First-principles data

compound & system & functional & remark & infrared band strength per cell for out-of-plane polarisation [km/mol] \\
\hline
α-cristobalite SiO$_2$(101) surface with 4.9 single silanol groups per nm² & band of the Si-O stretch of OH bonded to Si (mixed with the bend of OH bonded to Si; motion of the slab's own bonds; 6 modes per cell) at the reacting site before the step O-H* + SiMe2(NMe2)2 → O-SiMe2(NMe2)* + HNMe2, 1.6 nm² supercell & r2SCAN+rVV10 & not checked against measurements & 470 \\